First-principles data

| compound | symmetry | system | functional | result |
|---|---|---|---|---|
| CdCu₂S₂SnTe₂ | C2, #5 | temperature: 300 | Boltzmann equation in the hybrid HSE06 | mean lattice thermal conductivity at 300 K by the Boltzmann equation in HSE06 3.99 W/(m K); lattice thermal conductivity in HSE06 at 300 K in the worst direction 3.69 W/(m K); ratio of the best direction's lattice thermal conductivity to the worst's at 300 K by the Boltzmann equation in HSE06 1.13; mean width of the phonons, as a share of their frequency, at 300 K by the Boltzmann equation in HSE06 2.53 %; share of the lattice thermal conductivity that is tunnelling between modes at 300 K by the Boltzmann equation in HSE06 1.93 % |
| CuInMg₂Se₄ | Cm, #8 | temperature: 300 | Boltzmann equation in the hybrid HSE06 | mean lattice thermal conductivity at 300 K by the Boltzmann equation in HSE06 2.95 W/(m K); lattice thermal conductivity in its worst direction at 300 K by the Boltzmann equation in HSE06 2.37 W/(m K); ratio of the best direction's lattice thermal conductivity to the worst's at 300 K by the Boltzmann equation in HSE06 1.47; mean width of the phonons, as a share of their frequency, at 300 K by the Boltzmann equation in HSE06 3.20 %; share of the lattice thermal conductivity that is tunnelling between modes at 300 K by the Boltzmann equation in HSE06 4.00 % |